When the neutral point defect V_{Te} (site 6 of 6) in triclinic ZnHgTe₂ (space group #1) (24-atom simulation cell, with respect to the elemental phases) is calculated with DFT (PBEsol), the formation energy is 1.4 eV. We ran DFT (r2SCAN) on Ga substituting for Si in BaCa2MgSi2O8 (space group P-3) (1 in 6) and found that its lattice constant a is 5.447 Å, its lattice constant c is 6.856 Å, its mean distance from the doped site to its 4 nearest neighbours is 1.819 Å and its change in volume per atom is 1.633 %. When the neutral point defect V_{Sc} (site 3 of 6) in triclinic Sc₃MgN (space group #1) (30 atoms/cell) is calculated with DFT (r2SCAN), the mean outward shift of the defect site's first shell of neighbours is -0.025 Å and the largest shift of a host atom is 0.283 Å. We ran r2SCAN-L on cubic CuCa₄ (space group #221) (remark: doubtful) and found that its density of states within about 0.4 eV of the Fermi level is 1.031 states/eV per atom. When the point defect In_{Pd} in tetragonal Pd₂La₂O₅ (space group #84) (1 out of 8) is calculated with PET-OMat-S (machine-learned potential), the substitution energy is -0.7 eV. When a (110)-oriented orthorhombic Zn₂Au₂Mg₃ surface (space group #65) (11.9 Å thick film) is calculated with DFT (r2SCAN), the work function is 4.3 eV. When the point defect Se_{Br} (4-fold site) in orthorhombic cesium lead bromide (space group #63) (1 out of 18) is calculated with DFT (PBEsol) (remark: doubtful), the substitution energy is 2.4 eV. We ran hybrid DFT (HSE06) on rhombohedral In₃Sc₂N₅ (space group #160) and found that its volume is 15 Å³ per atom. We ran SCAN on the neutral point defect In_{P} (next to 3 Al and 1 In) in trigonal Al₃InP₂Sb₂ (space group #156) (32-atom simulation cell, with respect to the elemental phases) (remark: doubtful: it includes the strain energy of another functional's geometry) and found that its formation energy is 2.6 eV. When the neutral point defect V_{Cr} (14-fold site) in tetragonal Cr₈N (space group #136) (36 atoms/cell) is calculated with DFT (PBEsol) (remark: doubtful: the cells may be in different spin or electronic states, so their differences needn't come from the stated change), the density of states within about 0.4 eV of the Fermi level is 0.799 states/eV per atom. We ran DFT (PBEsol) on the (11-20) surface of LaAlSi2 (space group P-3m1) (4.2 Å film) and found that its work function is 3.9 eV. When monoclinic Sn₂CuPdLa (space group #11) is calculated with DFT (r2SCAN), the density of states within about 0.2 eV of the Fermi level is 0.424 states/eV per atom. We ran HSE12s on tetragonal Cr₃Mo₄ (space group #139) and found that its density of states within about 0.4 eV of the Fermi level is 0.510 states/eV per atom. When a (110)-oriented tetragonal GaMoO₄ surface (space group #109) (9.2 Å thick film) is calculated with hybrid DFT (HSE06), the ionization potential is 5.8 eV. We ran rMS-RPBEl on orthorhombic Ga₂PtCa (space group #63) and found that its density of states within about 0.2 eV of the Fermi level is 0.403 states/eV per atom. We ran hybrid DFT (HSE06) on Ti2VMo5 (space group I4/mmm) and found that its density of states within about 0.4 eV of the Fermi level is 0.871 states/eV per atom. We ran DFT-LDA on a sheet of Sc4C2F3 and found that its density of states within about 0.4 eV of the Fermi level is 0.295 states/eV per atom. When the neutral point defect V_{Mg} (13-fold site) in hexagonal Ag₄YMg₆ (space group #187) (33 atoms/cell) is calculated with r2SCAN+rVV10, the density of states within about 0.4 eV of the Fermi level is 0.411 states/eV per atom. When MgTl2Cl4 (space group C2/m) is calculated with DFT (PBEsol), the volume is 26 Å³ per atom. When the (101) surface of Fe6Co2N (space group I4/mmm) (8.2 Å film) is calculated with DFT (PBEsol), the surface energy is 2.7 J/m². When a neutral Ba vacancy in BaMg4GeSi2 (space group P4/mmm) (32-atom cell, from the pure elements) is calculated with hybrid DFT (HSE06) (remark: doubtful: it includes the strain energy of another functional's geometry), the formation energy is 3.3 eV. When a (11-20)-oriented hexagonal Ag₂Ba₂AsSb surface (space group #187) (7.0 Å thick film) is calculated with hybrid DFT (HSE06) (remark: doubtful: it includes the strain energy of another functional's geometry), the surface energy is 0.7 J/m². We ran DFT (PBEsol) on the neutral point defect V_{O} (site 8 of 8) in monoclinic Ga₂Mg₃GeO₈ (space group #8) (28-atom simulation cell, with respect to the elemental phases) and found that its formation energy is 5.7 eV. When monoclinic Cd₃S₂Se (space group #15) is calculated with DFT (r2SCAN), the formation energy is -0.7 eV per atom.